{"compound": "α-phase Al2O3(0001) surface after hydroxylation, with an areal density of bridging OH of 15.3 nm⁻²", "system": "reaction O-AlMeCl* + O3 → O-AlCl(CH2-OOOH)* (oxidant's insertion; following O-H* + AlMe2Cl → O-AlMeCl* + CH4; the grafted Al is bonded to one O and two OH of the surface), slab model with a 1.37 nm² lateral cell", "method": "RPBE//r2SCAN+rVV10", "remark": "not checked against measurements; a barrierless path may exist; one determinant describes ozone poorly", "transition-state energy relative to the adsorbed state [eV]": 0.56, "ETS relative to separated reactants [eV]": 0.66, "ΔE‡_rev [eV]": 2.02, "ΔE‡_overall, largest rise from any state to a subsequent one [eV]": 0.66}
{"compound": "amorphous In-Ga oxide (In:Ga = 1:2)", "system": "In atom (bonded to 5 O; 3.67 Å from the defect) at interstitial H (charge -1; as a hydroxyl; nearest metals Ga at 2.3 Å, Ga at 2.4 Å, Ga at 2.6 Å, Ga at 3.0 Å and In at 3.3 Å)", "method": "r2SCAN meta-GGA", "remark": "not checked against measurements; a learned potential made the glass; metals trap two of the electrons, and in HSE06 such forms are almost never as stable as charge +1; without the cell's charged background, about 0.2 eV higher per unit of positive charge; with the core hole its sign may differ", "In 1s BE shift (initial state only) vs. mean In BE of the defect-free film [eV]": -0.02, "ΔEB(In 1s, initial state) with respect to the same site in the defect-free cell [eV]": 0.04}
{"compound": "isolated H adatom on an unsupported BiOCl monolayer", "method": "r2SCAN+rVV10", "remark": "the same atoms are lower as another defect; such values missed their lab check", "ε(0/-) − Ev [eV]": 1.69, "Ec − ε(0/-) [eV]": 1.50, "ε(0/-1) vs. vacuum [eV]": -6.02}
{"compound": "H2O* + I* → HI* + OH* on the Si-terminated HfSi(210) surface (b < c < a)", "method": "harmonic transition-state theory on optB88-vdW//rev-vdW-DF2", "remark": "the same calculation in rev-vdW-DF2 missed its lab check on barriers", "log10 of the reverse reaction rate per site in s⁻¹ at unit coverages and 300 °C": 10.4}
{"compound": "hydroxylated rutile SnO2(110) with 4.7 terminal OH and 4.7 bridging OH per nm²", "system": "reaction O-H* + GaCl3 → O-GaCl2* + HCl (first ligand exchange), slab model with a 1.29 nm² lateral cell", "method": "transition-state theory on RPBE//r2SCAN+rVV10", "remark": "r2SCAN+rVV10 missed its lab check on barriers; a lower path may exist; sensitive to the slab's thickness", "log10 of the reaction rate per free site in s⁻¹ from the gas at 1 Torr and 400 °C": -3.2}
{"compound": "H at an interstitial site in amorphous In-Mg-Zn oxide (In:Mg:Zn = 3:1:2 at. ratio)", "system": "averaged over sites, Fermi level at EC, chemical potential from ½H2", "method": "HISS", "remark": "a learned potential made the glass; not checked against measurements", "E_form, charge state +1 [eV]": -0.53, "formation energy of the defect with charge -1 (non-hydride configurations excluded at charge -1) [eV]": 0.76}
{"compound": "gaseous Nb(O)H(OiPr)2⁻", "system": "doublet, anion of: hydridodiisopropoxooxoniobium", "method": "ωB97X-D3(BJ)", "min. Nb-O distance (centre to ligand) [Å]": 1.734, "longest Nb(center)–O(ligand) distance [Å]": 2.010, "distance between the central Nb atom and a coordinating H atom [Å]": 1.826, "H-Nb-O bond angle (min.) [deg]": 94, "maximum H-Nb-O angle [deg]": 112, "smallest oxygen–niobium–oxygen angle [deg]": 109}
{"compound": "polar Pca2₁ HfO2 with cation-site fractions of 3.12% Mg and 6.25% Nb", "system": "fully relaxed, single Hf29Nb2MgO64 SQS", "method": "r2SCAN+rVV10", "average Bader charge of Nb [e]": 2.88, "average Bader charge of Hf [e]": 2.73, "average Bader charge of Mg [e]": 1.78, "average Bader charge of O [e]": -1.36}
{"compound": "free-standing (110)-cut membrane of rutile-structured TiO2 (P42/mnm) comprising 6 cationic layers", "system": "(2×1) surface supercell, unpassivated, 2 Sm_Ti + 1 V_O per 38 Å², dopants in the central layers", "method": "one-shot HSE06 on r2SCAN+rVV10 orbitals and geometries", "remark": "not checked against measurements; the k-mesh can miss a band edge; 4f levels left out", "depth of the valence band maximum below the higher of the two surface vacuum levels [eV]": 8.57, "IE (lower-E_vac face) [eV]": 8.12}
{"compound": "NH2 on the bare niobium (110) surface", "system": "undissociated, 0.81 molecules/nm²", "method": "r2SCAN+rVV10", "surface deformation energy [eV]": 0.11, "adsorbate distortion energy [eV]": 0.01, "ΔE_int of the deformed adsorbate and slab [eV]": -4.11, "dispersion component of the adsorption energy from the nonlocal correlation functional [eV]": -0.16, "adsorption-induced change in zero-point energy [eV]": 0.12, "highest harmonic wavenumber of the adsorbate [1/cm]": 3397}
{"compound": "HfZrO4 (HZO)", "space_group": "Pc, no. 7", "system": "nitrogen atom occupying an oxygen lattice site complexed with an aluminum atom occupying a zirconium lattice site, polar orthorhombic phase, Hf and Zr in alternate (001) planes, charge +1, spin 1/2, on the O site with 1 Hf and 2 Zr at a mean 2.11 Å, about C1 symmetry, nucleus: Hf with 6 O at 2.03 to 2.20 Å and 1 N at 2.34 Å, 2.34 Å from the atom with the most spin", "method": "PBEsol on HSE06 geometries", "N↑ − N↓ in the atom's Voronoi cell [electrons]": -0.007}
{"compound": "bare (111)-oriented Cu2O surface", "system": "ordered monolayer of the carboxylic acid C12H25NO2 (R-COOH → RCOO* + H*, R = 11-aminoundecyl, H* on a surface anion)", "method": "rev-vdW-DF2", "remark": "this kind of calculation missed its lab check; a non-stoichiometric surface may be more stable; at one density or more, not every molecule is bonded to the surface; at one density or more, protons moved, so the layer isn't quite the equation's product; at one density or more, includes a rearrangement of the surface", "packing density with the lower energy per molecule (3.23 vs. 4.84) [molecules/nm²]": 3.23}
{"compound": "amorphous InGaZnO4 with 6.9 OH per nm²", "system": "band of the umbrella of CH3 bonded to C (3 modes per cell) at the reacting site before the step O-SiH2(NHtBu)* + H2O → O-SiH2(OH)* + tBuNH2 (earlier: SiH2(NHtBu)2 binds at O-H and loses NHtBu as tBuNH2), 1.2 nm² cell", "method": "r2SCAN+rVV10", "remark": "not checked against measurements; one small patch, and a learned potential made the glass", "absolute IR intensity A per cell (E-field perpendicular to the surface) [km/mol]": 12}
{"compound": "an adlayer of C2H5 on Al/Cu-terminated η2-CuAl(001) (axes b < c < a)", "system": "1.23 nm² cell", "method": "r2SCAN+rVV10//rev-vdW-DF2", "remark": "not checked against measurements", "mean energy of formation per adsorbate from CH4(g) and H2(g) at 0.8 per nm² [eV]": 0.77, "mean energy of formation per adsorbate from CH4(g) and H2(g) at 2.4 per nm² [eV]": 0.84, "mean energy of formation per adsorbate from CH4(g) and H2(g) at 3.2 per nm² [eV]": 0.85, "mean energy of formation per adsorbate from CH4(g) and H2(g) at 4.1 per nm² [eV]": 0.86, "mean energy of formation per adsorbate from CH4(g) and H2(g) at 4.9 per nm² [eV]": 0.95, "mean energy of formation per adsorbate from CH4(g) and H2(g) at 5.7 per nm² [eV]": 1.04}
{"compound": "Ti3SiC2", "space_group": "P63/mmc", "system": "Sn migration by the interstitial mechanism", "method": "optB86b-vdW on r2SCAN geometries", "remark": "not checked against measurements", "barrier to migration parallel to the (001) plane [eV]": 1.38, "solution energy at the highest saddle point, relative to bulk Sn [eV]": 3.08}
{"compound": "diamond cubic Si", "space_group": "Fd-3m", "system": "interstitial Ti, charge 0, spin 1, about C3v symmetry, nucleus: Si with 4 Si at 2.35 to 2.36 Å, 4.52 Å from the atom with the most spin, mean of 3 alike", "method": "r2SCAN on HSE06 geometries", "remark": "the ground state is unsure; the isotropic part lacks core polarization", "isotropic hyperfine constant a(²⁹Si) [MHz]": 7.93, "²⁹Si dipolar hyperfine coupling T (A∥ = a_iso + 2T) [MHz]": -0.18}